Computed values

According to r2SCANh, β-KSiH₃ has an average H₂ desorption energy for complete release of 0.59 eV per molecule and a total releasable H₂ content by weight of 4.31 %.